Calculated properties

Boltzmann equation in PET-MAD, on a structure that the potential relaxed and DFT didn't predicts that La4Ga6O15 [Ima2, No. 46] (temperature: 300) has a share of the lattice thermal conductivity that is tunnelling between modes at 300 K by the Boltzmann equation in a learned potential of 52.31 %, a share of the heat-carrying phonons' scattering that is by four-phonon collisions at 300 K by the Boltzmann equation in a learned potential of 17.7 %, a free path beyond which half of the heat is carried at 300 K by the Boltzmann equation in a learned potential of 7.7 nm, a lattice thermal conductivity along a at 300 K by the Boltzmann equation in a learned potential of 1.15 W/(m K), a lattice thermal conductivity along b at 300 K by the Boltzmann equation in a learned potential of 1.42 W/(m K) and a lattice thermal conductivity along c at 300 K by the Boltzmann equation in a learned potential of 0.99 W/(m K).